DFT results

We ran r2SCAN+rVV10 on amorphous Si56Mg39Ti5 oxide (remark: a learned potential made the glass) and found that its dens. is 2.76 g/cm^3.
We ran r2SCAN+rVV10 on melt-quenched amorphous AsSe (atomic ratio As:Se = 5:95) (remark: a learned potential made the glass) and found that its dens. is 4.21 g/cm^3.
When amorphous In56Sn30Ga14 oxide is calculated with r2SCAN+rVV10 (remark: a learned potential made the glass), the mass density ρ_m is 6.608 g/cm^3, the elastic modulus (E) is 111.845 GPa, the average cation coordination is 5.552, the mean bond length is 2.098 Å and the energy of formation is -1.809 eV atom⁻¹.
We ran a learned potential on melt-quenched amorphous GeSbTeSe (atomic ratio Ge:Sb:Te:Se = 22:25:20.7:32.3) and found that its ρ_mass is 5.253 g/cm^3, its number density is 32.171 atoms/nm³ and its MCN is 2.928.
When melt-quenched amorphous Ti–Al–O (21.7 at.% Ti, 13.9 at.% Al and 64.3 at.% O) is calculated with r2SCAN+rVV10 (remark: a learned potential made the glass), the dens. is 3.73 g/cm^3.
We ran r2SCAN+rVV10 on melt-quenched amorphous Si–Mg–Al–O (22.4 at.% Si, 12.5 at.% Mg, 3 at.% Al and 62 at.% O) (remark: a learned potential made the glass) and found that its dens. is 2.65 g/cm^3.
When melt-quenched amorphous La–Si–Ti–O–N (22.5 at.% La, 14.4 at.% Si, 1.9 at.% Ti, 50.8 at.% O and 10.4 at.% N) is calculated with a learned potential, the ρ_mass is 5.078 g/cm^3, the number density is 66.745 atoms/nm³ and the mean coordination of the cations is 5.891.
When a-WZrTa (atomic ratio W:Zr:Ta = 60:26:14) is calculated with DFT (r2SCAN) (remark: a learned potential made the glass), the mass density ρ_m is 14.375 g/cm^3, the average coordination number Z is 12.693, the mean bond length is 2.985 Å and the energy of formation is 0.269 eV atom⁻¹.